Simulation summary

[transition-state theory on rev-vdW-DF2//r2SCAN+rVV10] a-Al2O3 (7.2 OH/nm²), reaction InCp → In* + C5H5* (InCp = (cyclopentadienyl)indium), supercell area 1.11 nm², p_gas = 10 Pa (remark: this method missed its lab check on sticking probabilities; a higher saddle may lie on the way; one patch of a glass that a learned potential made; other bonds change too; the adsorbed molecule has a nearly broken bond; the slab has a lower form; with estimated vibrations): common logarithm of the forward reaction rate coefficient (per second, from the adsorbed state) at 250 °C = 4.2
[transition-state theory on HSE06-D3(BJ)//r2SCAN+rVV10] methylated amorphous SiO2 (a model of SiOCH), with 2.8 Si-CH3 and 1.4 OH per nm², reaction O-H* + HfCl4 → O-HfCl3* + HCl, 1.45 nm² cell, gas at 10 Pa (remark: r2SCAN+rVV10 missed its lab check on sticking probabilities; one patch of a glass that a learned potential made; the slab may have a lower form): Arrhenius activation energy of the surface reaction starting from the adsorbed state at 250 °C = 0.56 eV, common logarithm of the forward reaction rate coefficient (per second, from the adsorbed state) at 250 °C = 7.0, decadic logarithm of the reverse reaction rate constant, k in s⁻¹, at 250 °C = 9.0, log10 of the reaction probability per impingement at T = 250 °C = -0.5
[ωB97M-V//PBE0-D3(BJ)] gas-phase reaction SiMe3(OMe) + H2O → SiMe2(OH)(OMe) + CH4: 298 K reaction enthalpy = -113.3 kJ mol⁻¹, G(products) − G(reactants) at 298 K and 1 bar = -111 kJ mol⁻¹, G(products) − G(reactants) at 500 K and 1 bar = -110 kJ mol⁻¹, G(products) − G(reactants) at 700 K and 1 bar = -108 kJ mol⁻¹
[rev-vdW-DF2//r2SCAN+rVV10] initially bare β-Si3N4(10-10) after 0.8 substitutions per nm², each of 3 O for 2 N, reaction 2 N(surface) + 3/2 O2(g) → 3 O(surface) + N2(g), 1.32 nm² supercell (remark: not checked against measurements; a rebuilt layer, which a real surface needn't reach): avg. reaction energy, zero to current coverage = -12.36 eV